Q: What does optB88-vdW give for SF₄ on bare C54-phase TiSi₂(001) (coverage 0.64 per nm², reacted: split into S (on Si and Ti), 3 × F (on Ti) and F (on Si and Ti), 4 S-F bonds opened) (remark: the thin slab distorts; the surface is metastable, as it has a lower form)?
A: The shortest interfacial F-Ti bond, adsorbate F to substrate Ti is 1.81 Å.

Q: What does r2SCAN+rVV10 give for BF₃ on the bare TiN(100) surface (coverage 0.86 per nm², intact)?
A: The shortest interfacial F-Ti bond, adsorbate F to substrate Ti is 2.17 Å, the shortest interfacial B-N bond, adsorbate B to substrate N is 1.53 Å and the maximum adsorption-induced B–F bond length change is 0.140 Å.